DFT results

With r2SCAN+rVV10, we obtain for C10H18Cl2CoN6 [P-1] a calculated least direct gap of 1.99 eV.

Calculations on CaB12H12 [C2/c] with DFT (r2SCAN) yield a calculated least direct gap of 5.56 eV.